First-principles data

ωB97M-V//ωB97X-D3(BJ) run on gaseous Mo(NH2)2Cl2 finished: singlet–triplet splitting E(S) − E(T) = 17.9 kJ/mol